At the PET-OMat-S (machine-learned potential) level, CaGa3Al4 (P4/mmm) shows a formation enthalpy of -0.16 eV per atom.

According to DFT (r2SCAN), Al6CuNi5 (Immm) has a formation enthalpy of -0.46 eV per atom.

At the r²SCAN+rVV10+SOC level, SbAsSSe2 (C2/m) shows a formation enthalpy of -0.19 eV per atom.

At the SCAN+rVV10 level, Ga3AlPAs3 (Amm2) (remark: doubtful: it includes the strain energy of another functional's geometry) shows a formation enthalpy of -0.43 eV per atom.

At the r²SCAN+D3(BJ) level, Sr2ZnO3 (Immm) shows a formation enthalpy of -2.40 eV per atom.

According to PET-OMAD-S (machine-learned potential), LiMgCuSn (F-43m) has a formation enthalpy of -0.25 eV per atom.

According to r²SCAN+SOC, Cs2BaSn2Te4 (C2/m) has a formation enthalpy of -1.07 eV per atom.

At the hybrid DFT (HSE06) level, NaAgGa2S2Te2 (C2) shows a formation enthalpy of -0.68 eV per atom.